Simulation summary

Within r2SCAN, TiNbC2 [I41/amd] is found to have a B0 of 290 GPa.

Within PBE, Ti2ZnO [P6_3/mmc, no. 194] is found to have a B0 of 140 GPa.

Within PBE, LiBeN [P2_13, no. 198] is found to have a B0 of 114 GPa.

RbTi2O3N [P-1, no. 2] was studied in r²SCAN+rVV10, where its B0 equals 88 GPa.

Within r²SCAN+rVV10, elpasolite Cs2NaScBr6 is found to have a B0 of 22 GPa.

Within r2SCAN, Os2TiSi [Fm-3m, no. 225] is found to have a B0 of 299 GPa.

LiLuMgAs2 [P3m1, no. 156] was studied in r2SCAN, where its B0 equals 66 GPa.

Within r2SCAN, Hf3MoRe5 [P-3m1, no. 164] is found to have a B0 of 262 GPa.